Within HISS, WRu2Ni (I4/mmm) (on the lattice of WCo2Ni) is found to have a theoretical bandgap of 0.00 eV.
Ba$_{2}$Bi$_{2}$O$_{5}$ (#14) was studied in r2SCAN+D4, where its one-third of the trace of the high-frequency dielectric tensor equals 4.812 and its long-wavelength index of refraction (isotropic average) equals 2.194.
Al$_{2}$AuZn$_{3}$ (#166) was studied in DFT (PBEsol), where its near-Fermi-level density of states (DOS, window half-width ≈ 0.2 eV) equals 0.339 states/eV per atom, its polarization-averaged intraband plasma energy equals 8.890 eV, its ω$_{p}$ (basal plane) equals 8.650 eV, its Drude plasma frequency for light polarized along c equals 9.352 eV, its direction-averaged ρλ equals 7.681 10⁻¹⁶ Ω m² and its basal-plane ρλ equals 8.270 10⁻¹⁶ Ω m².
Within hybrid DFT (HSE06), Hf$_{2}$BSe (#160) is found to have a formation energy from the elements of -1.12 eV per atom.
PbSi$_{3}$Ge$_{4}$ (#6) was studied in DFT (r2SCAN) (remark: doubtful: the gap is so narrow that the bands may be crossed or inverted), where its theoretical lowest direct band-gap energy E$_{dir}$ equals 0.401 eV.
Hf2TiCoV4Ge4 (Amm2) (at 10 GPa) was studied in DFT (PBEsol), where its lowest optical phonon frequency at Γ (imaginary shown as negative) equals -61.65 cm^-1.
Sr$_{2}$Ru$_{4}$SiGe$_{3}$ (#38) was studied in DFT (r2SCAN), where its mass per unit volume equals 7.201 g/cm³, its mean distance to the closest neighbouring atom equals 2.570 Å, its lattice parameter a equals 6.080 Å, its lattice constant b equals 6.077 Å, its c equals 10.30 Å and its mean separation ⟨d⟩ between germanium and its 4 closest neighbors equals 2.434 Å.
AgAu$_{2}$TeSe$_{3}$I (#8) (ε_[001] = -1.5%, uniaxial) was studied in hybrid DFT (HSE06), where its theoretical bandgap equals 1.45 eV.
YPtAs (#187) was studied in rSCAN, where its near-Fermi-level density of states (DOS, window half-width ≈ 0.2 eV) equals 0.360 states/eV per atom and its average band velocity magnitude at E$_{F}$ equals 5.452 10⁵ m/s.
zinc-blende cadmium(II) telluride (#216) (ε_[110] = +3%, uniaxial) was studied in DFT (r2SCAN) (remark: doubtful), where its one-third of the trace of the high-frequency dielectric tensor equals 7.577, its mean phonon thermal conductivity κ$_{ph}$ at a temperature of 300 K equals 6.067 W/mK, its orientation-averaged phonon thermal conductivity at 300 K for isotopically pure material equals 6.186 W/mK and its long-wavelength index of refraction (isotropic average) equals 2.753. Experimentally, unstrained CdTe (F-43m) has an electronic permittivity of 7.13, a thermal conductivity of 0.06 W/(cm K) (298 K, approximate value) and a refractive index of 2.67 (infrared).
Y3PS2 (P-3m1) was studied in optPBE-vdW, where its cell volume per atom equals 21.9 A^3/atom.
Within MACE-MPA-0 (machine-learned potential), La$_{2}$PdSi$_{3}$ (#5) is found to have a cell volume per atom of 21.9 A^3/atom.
Within DFT (r2SCAN), Ti$_{4}$TaAg$_{3}$ (#123) is found to have a near-Fermi-level density of states (DOS, window half-width ≈ 0.2 eV) of 1.071 states/eV per atom.
Within hybrid DFT (HSE06), La$_{2}$PtGa (#38) (remark: doubtful: it includes the strain energy of another functional's geometry) is found to have a formation energy from the elements of -0.92 eV per atom.
Mg$_{2}$ZnHgS$_{4}$ (#111) was studied in PET-OMat-S (machine-learned potential), where its elastic stiffness constant C$_{44}$ equals 29.05 GPa, its ν$_{VRH}$ equals 0.334, its longitudinal sound velocity v$_{l}$ (polycrystalline) equals 4.622 km/s, its isotropic aggregate V$_{S}$ equals 2.305 km/s and its elastic Debye temperature θ$_{D}$ equals 269.9 K.
LiIn$_{2}$SbS$_{2}$ (#119) was studied in DFT (r2SCAN), where its formation energy from the elements equals -0.76 eV per atom.